Simulation summary

With r2SCAN+U, we obtain for Nd$_{2}$NiO$_{4}$ [I4/mmm, no. 139] a net magnetic moment excluding 4f moments of 0.00 μB per formula unit.

With r2SCAN+U, we obtain for Sm$_{2}$Co(SO$_{4}$)$_{2}$(TeO$_{3}$)$_{2}$ [P$\bar{1}$, no. 2] a net magnetic moment excluding 4f moments of 3 μB per formula unit and a magnetization excluding 4f moments of 0.12 T.

Calculations on Cs$_{2}$PmUSe$_{4}$ [P2/m, no. 10] with r2SCAN+rVV10 (remark: 4f levels left out) yield a net magnetic moment excluding 4f moments of 3 μB per formula unit, a magnetization excluding 4f moments of 0.13 T and a Fermi-level spin polarization in percent (4f moments excluded) of 98.

Calculations on BaPr$_{2}$NiO$_{5}$ [Immm, no. 71] with r2SCAN+U yield a net magnetic moment excluding 4f moments of 0.00 μB per formula unit.

Calculations on Tb$_{3}$FeAlS$_{7}$ [P6$_{3}$, no. 173] with r²SCAN yield a net magnetic moment excluding 4f moments of 0.00 μB per formula unit.

With r²SCAN, we obtain for SmCd$_{2}$ [P6/mmm, no. 191] a net magnetic moment excluding 4f moments of 0.24 μB per formula unit, a magnetization excluding 4f moments of 0.038 T and a Fermi-level spin polarization in percent (4f moments excluded) of 16.

With r2SCAN+U, we obtain for DyFeGe$_{2}$O$_{7}$ [C2/m, no. 12] a net magnetic moment excluding 4f moments of 0.00 μB per formula unit.

Calculations on DyCrB$_{4}$ [Pbam, no. 55] with r²SCAN yield a net magnetic moment excluding 4f moments of 0.00 μB per formula unit.

Calculations on ErZrSb [I4/mmm, no. 139] with r²SCAN yield a net magnetic moment excluding 4f moments of 0.21 μB per formula unit, a magnetization excluding 4f moments of 0.033 T and a Fermi-level spin polarization in percent (4f moments excluded) of -16.

Calculations on TmFe4Ge2 [Pnnm, no. 58] with r²SCAN yield a net magnetic moment excluding 4f moments of 9.67 μB per formula unit, a magnetization excluding 4f moments of 1.09 T and a Fermi-level spin polarization in percent (4f moments excluded) of -12.

Calculations on Ba$_{2}$SmReO$_{6}$ [Fm$\bar{3}$m, no. 225] with r²SCAN yield a net magnetic moment excluding 4f moments of 0.00 μB per formula unit.

With r2SCAN+U, we obtain for Ruddlesden–Popper SrTb$_{2}$Fe$_{2}$O$_{7}$ a net magnetic moment excluding 4f moments of 0.00 μB per formula unit.